First-principles data

GGA-PBEsol run on tantalum metal (Im-3m, #229), randomly distributed substitutional Zn on Ta sites, 12.0 per 100 lattice sites finished: closest Zn···Zn contact = 2.61 Å, minimum interatomic distance r_min for Zn-Ta pairs = 2.68 Å, closest Ta···Ta contact = 2.70 Å